Computed values

- bare monoclinic HfO2(-111), F atom (bonded to 3 Hf of the surface) of reacted ClF3 (split into ClF (on O) and 2 × F (on Hf)), coverage 0.76 per nm²: HSE06 ΔSCF on r²SCAN+rVV10 geometries (remark: not checked against measurements; other products may be lower) ΔE_B(F 1s) vs. the mean for inequivalent Cl-bound F in ClF3(g) -2.43 eV
- low-density amorphous structure of InGaZnO4 at 4.75 grams per cubic centimetre, O atom (neighbours In at 2.06 Å (which has 3 O), Ga at 2.12 Å (5 O), In at 2.15 Å (6 O), In at 2.34 Å (5 O); 3.04 Å from the defect) at an O vacancy (charge +1; the missing O was bonded to 1 In, 1 Ga and 1 Zn; nearest metals In at 1.8 Å, Zn at 2.0 Å, Ga at 2.8 Å, In at 3.6 Å and Zn at 4.0 Å): LAK on r²SCAN geometries (remark: not checked against measurements; a learned potential made the glass; this form is never the stable one in HSE06) ¹⁷O isotropic hyperfine coupling constant -34.9 MHz, ¹⁷O hyperfine principal value (smallest in magnitude) -22.1 MHz, principal ¹⁷O hyperfine coupling constant of intermediate magnitude -22.5 MHz, largest-magnitude principal value of the ¹⁷O hyperfine tensor -60.2 MHz
- O-site vacancy in 1:2 Ga:Zn amorphous oxide (cation atomic ratio), model 4 (156 atoms/cell): HISS + transition-state theory with r²SCAN prefactors (remark: a learned potential made the glass; not checked against measurements; the highest saddle's energy is only estimated) common logarithm of the defect's diffusion coefficient in cm² s⁻¹, charge state +2, 100 °C -27.5, common logarithm of the defect's diffusion coefficient in cm² s⁻¹, charge state +2, 200 °C -21.7, common logarithm of the defect's diffusion coefficient in cm² s⁻¹, charge state +2, 300 °C -17.9, common logarithm of the defect's diffusion coefficient in cm² s⁻¹, charge state +2, 400 °C -15.2
- dissociation of adsorbed CH3C(CH3)C(CH3)CH3 into adsorbed CH3C(CH2)C(CH3)CH3 and H on Ru(0001): optB88-vdW//rev-vdW-DF2 (remark: the same calculation in rev-vdW-DF2 missed its lab check) activation energy (E_a) relative to the adsorbed reactant state 0.32 eV, transition-state energy relative to the gas-phase reactant -0.83 eV
- a Si dangling bond (backed by three O) near the interface of SiO2 on Si(001), 3.1 Å into the amorphous SiO2 from interface 1: HSE (remark: one site in one model; one charge is only metastable; this method missed its lab check) defect level (0/-1) above E_V of silicon 1.52 eV
- HfZrO4 (Pc), W on Hf's site, net spin 2 μB at charge -2 and 1 μB at charge -3: HSE (remark: one charge is never the lowest (negative U)) configuration coordinate displacement ΔQ for the -2/-3 transition 7.73 amu^½ Å, largest shift in atomic position between the relaxed -2 and -3 charge states 0.44 angstrom
- a 2-atom Ir cluster on bare ZrN(100), unreacted with the surface: GGA-PBEsol (remark: the same calculation in r2SCAN+rVV10 missed its lab check) energy of the heaped or upright form less the flat-lying form 2.00 eV
- peroxo species hosting self-trapped holes (charge state +2) in amorphous In-Ga-Zn-O (cation composition 2:3:1), Fermi level at the conduction band minimum, against the perfect film: HSE (remark: a learned potential made the glass; not checked against measurements, and a related check on crystals missed) standard deviation over sites at the top of the valence band of the formation energy (charge +2) 0.41 eV
- dissociation step *cyclo[CH2CH2CHCHCH] → *CpH + *H on the (100) surface of TiN (N/Ti-terminated): r²SCAN+rVV10//rev-vdW-DF2 (remark: the same calculation in rev-vdW-DF2 missed its lab check) activation energy (E_a) relative to the adsorbed reactant state 1.31 eV
- α-quartz SiO2 (P3221), C–H defect pair (C_O–H_i), μ_tot(q = +1) = 0 μB, μ_tot(q = 0) = 1 μB: DD-r²SCAN + one-dimensional multiphonon theory with HSE06 coupling (remark: such values missed their lab check badly, and real capture can be far faster) direct nonradiative multiphonon hole capture cross section at T = 300 K, initial charge state 0 3.2e-22 cm²
- clean Cu(111) surface, reaction Zr(NMe2)4 → C8H23N4Zr* + H* (by C-H scission; Zr(NMe2)4 = tetrakis(dimethylamido)zirconium) at a full inhibitor layer of acetic acid (bound by AcOH → C2H3O2* + ½ H2; 6.7 per nm²), A = 1.48 nm² per cell: rev-vdW-DF2//r²SCAN+rVV10 (remark: not checked against measurements; the inhibitors move aside, over an unknown barrier) ΔE_r for forming the adsorbed products from the non-interacting reactants -0.04 eV
- CsCl-type ScCd, crystal structure from r2SCAN: HSE06 + Boltzmann transport with a constant relaxation time (remark: the same calculation in r2SCAN missed its lab check on Hall coefficients for a constant mean free path) ordinary Hall effect (OHE) coefficient at 295 K (weak field, negative for electrons) 1.13 ×10⁻¹⁰ m³/C
- gas-phase reaction ScCp2(OSiMe3) → ScCp2 + OSiMe3: a collision-limit estimate on CCSD(T)//PBE0-D3(BJ) (remark: not checked against measurements) upper-limit estimate of log10(k_∞ / s⁻¹) at T = 200 °C -39.7, upper-limit estimate of log10(k_∞ / s⁻¹) at T = 300 °C -29.3, upper-limit estimate of log10(k_∞ / s⁻¹) at T = 400 °C -21.9
- surface reaction SiF2CH3_ads → CH3_ads + SiF2_ads on tetragonal WSi2(112), Si termination: harmonic transition-state theory on rev-vdW-DF2 (remark: this method missed its lab check on barriers; only an estimate, as no saddle converged) log₁₀ of the forward rate constant k_f (s⁻¹) at 200 °C 2.4, log₁₀ of the forward rate constant k_f (s⁻¹) at 300 °C 4.1, log₁₀ of the forward rate constant k_f (s⁻¹) at 400 °C 5.2, log₁₀(k_−1/s⁻¹), reverse step, per site with θ = 1 for each reacting adsorbate, T = 300 °C 3.0
- a-Al2O3 with an OH site density of 7.2 sites/nm², reaction O-H* + MoCp2H2 → O-MoH2(C5H5)* + CpH (MoCp2H2 = bis(cyclopentadienyl)dihydridomolybdenum) at a full inhibitor layer of (dimethylamino)trimethylsilane (bound by SiMe3(NMe2) + H* → SiC3H9* + C2H7N; 2.7 per nm²), 1.11 nm² supercell, gas pressure 10 Pa: transition-state theory on HSE06-D3(BJ)//r²SCAN+rVV10 (remark: not checked against measurements; from a constrained structure, not a true saddle; one patch of a glass that a learned potential made; the slab has a lower form; with estimated vibrations) log10 of the surface reaction rate constant relative to the adsorbed state, k in s⁻¹, T = 250 °C -32.9
- attack of aqueous F⁻ on the oxide of SiGe (modeled by the GeF3-OSiH3 cluster) with rupture of the Ge–O bond, 3 additional explicit H₂O, etchant at 1 mol L⁻¹, alternative pathway (associative) rather than the lowest found: ωB97M-V/C-PCM//B3LYP-D4 (remark: this method missed its lab check; rough, as a constrained structure stands in for a saddle) Gibbs free energy of activation ΔG‡ at 25 °C for the greatest climb from the reactants or any previously reached minimum 47.8 kJ mol⁻¹
- gaseous Mo(NtBu)F2⁻, doublet, anion of: (tert-butylimido)difluoromolybdenum: ωB97M-V//ωB97X-D3(BJ) electronic energy difference E(quartet) − E(doublet) 0.37 eV
- the reaction MoI* + H* → Mo* + HI* on Mo(110): RPBE//rev-vdW-DF2 (remark: this method puts whole depositions too far uphill) energy of reaction with all species adsorbed separately 2.22 eV
- hydrogen-terminated germanium (111) surface with one H on each topmost atom, recoil ejection of GeH from the surface, recoil: 7.214 eV to whole GeH, direction: outward normal, Ge-Ge bonds to surface: 3, depth of group's Ge below highest atom: 1.55 Å, cell: 1.25 nm², temperature: 0 K, one trajectory: r²SCAN molecular dynamics out-of-plane translational kinetic energy of the GeH group at time 167.96 fs 0.57 eV
- Ni substituting for Si at the Σ11 (113)[1-10] symmetric tilt grain boundary in fluorite CoSi2, one solute atom per 0.94 nm²: GGA-PBEsol (remark: not checked against measurements; the fracture surfaces are metastable) Rice-Wang change in work of separation per solute atom, solute at its most stable site on either fracture surface (negative if embrittling) -0.29 eV
- tricarbonyl(1,3-cyclohexadiene)ruthenium adsorbed on bare W(110), molecular adsorption, coverage 0.88 nm⁻²: r²SCAN+rVV10 (remark: this method missed its lab check; at best metastable, as a reacted form is lower in r2SCAN+rVV10) E_slab+ads − E_slab − E_ads,free -5.76 eV
- an O vacancy in amorphous In-Zn oxide (In:Zn = 1:2), 156-atom sample no. 4, Fermi level at the conduction band minimum, against ½O2: HSE06 (relaxed in HSE06) (remark: a learned potential made the glass; not checked against measurements) min. E_f over sites (charge state +2) 1.43 eV, min. E_f over sites (charge state 0) 2.49 eV
- wurtzite GaN with B on 4.17% of the cation sites, (0001) film at 0% biaxial strain, one quasi-random Ga46B2N48 cell: GGA-PBEsol (remark: not checked against measurements) static dielectric constant perpendicular to c at fixed strain 10.20, static dielectric constant along c at fixed strain 11.25
- gas-phase dissociative electron attachment e⁻ + SiHMe2Cl → SiHMeCl + CH3⁻: r²SCAN-D4//ωB97X-D3(BJ) (remark: not checked against measurements) thermodynamic threshold energy at 0 K 3.74 eV
- gas-phase dissociation SiH3(OAc)⁺ (in loosely held pieces) → SiH2(OAc) + H⁺: ωB97M-V//ωB97X-D3(BJ) (remark: not checked against measurements) energy of dissociation at 0 K 7.59 eV
- In-Ga-Zn oxide (amorphous, 4:1:1 metal atomic ratio), O atom (bonded to 2 In and 2 Zn at 1.89 to 2.17 Å), quenched structure 1, no defects: LAK on r²SCAN geometries (remark: such values missed their lab check; a learned potential made the glass) ¹⁷O NMR quadrupolar coupling parameter C_Q 2.27 MHz
- isolated neutral Zn–W atom pair, pair energy minus the sum of the isolated-atom energies, lowest state found: scalar-relativistic CCSD(T) (remark: not checked against measurements; lacks spin-orbit coupling, which matters here) E_int at R = 1 Å 160.4 eV, E_int at R = 1.1 Å 101.0 eV, E_int at R = 1.2 Å 64.49 eV, E_int at R = 1.3 Å 41.93 eV, E_int at R = 1.4 Å 27.74 eV, E_int at R = 1.5 Å 18.53 eV
- hexagonal GaN (P63mc), wurtzite, equibiaxial tensile strain in the (11-20) plane, out-of-plane stress relaxed: HSE06 on r²SCAN geometries (remark: not checked against measurements; in r2SCAN an instability sets in before the peak) ideal strength under biaxial loading estimated at the strain where the r2SCAN stress–strain curve peaks 35.6 GPa
- a-Si3N4 with 4.3 NH2/nm² and 4.3 NH/nm², MoCl5 adsorbed on a full inhibitor layer of 2,2,6,6-tetramethyl-3,5-heptanedione (enol) (bound by Hthd + NH2* → C11H19O2* + NH3; 1.7 per nm²), less one molecule per cell,, A = 1.16 nm² per cell: transition-state theory on optB88-vdW//r²SCAN+rVV10 (remark: not checked against measurements; one patch of a glass that a learned potential made; the adsorbed precursor is ionized, so this holds only at about one per cell; the reference layer relaxed to a lower form; the slab has a lower form; with estimated vibrations) Arrhenius activation energy for molecular desorption (400 °C) 1.18 eV, log10 of the rate coefficient for molecular desorption in s⁻¹ at 250 °C 5.1, log10 of the rate coefficient for molecular desorption in s⁻¹ at 400 °C 7.7, log10 of the rate coefficient for molecular desorption in s⁻¹ at 550 °C 9.3
- polar Pca2₁ ZrO2 containing Lu on 18.8% of cation sites together with compensating O-site vacancies on 4.69% of O sites, 0 GPa, Zr26Lu6O61 quasirandom supercell, single configuration: r²SCAN+rVV10 (remark: the polar phase is strongly distorted) average Z*_Born(Lu) 3.88 e, average Z*_Born(Zr) 5.29 e, average Z*_Born(O) -2.64 e
- adsorbate-free Cu(111) paired with AlN(0001) bearing one NH2 or NH3 on each surface Al atom in a 3:1 ratio, initial uptake of HfCl4 after the inhibitor acetic acid (100 Pa; a layer with a one-molecule gap in each cell wherever it stays), partial pressure of the precursor: 10 Pa: transition-state theory on rev-vdW-DF2//r²SCAN+rVV10 (no better than guessing on published processes) (remark: this method missed its lab check on sticking probabilities; first steps on ideal surfaces, not a film's selectivity; the limits are for a further step that takes 1 s or no time; this approach missed its lab check on selectivity; uptake on Cu(111) is rough) lower estimate of log10 of the relative uptake rate, Cu(111) vs. AlN, at T = 350 °C -8.9, upper bound of log_10(r_Cu(111)/r_AlN), r = uptake rate, at 350 °C 2.1
- isolated neutral Ge–Bi atom pair, lowest electronic state found, classical scattering, repulsive part of the potential, vs. center-of-mass energy: scalar-relativistic MP2 (remark: not checked against measurements) diffusion cross section at 100 eV 4.97 Å², diffusion cross section at 300 eV 3.24 Å²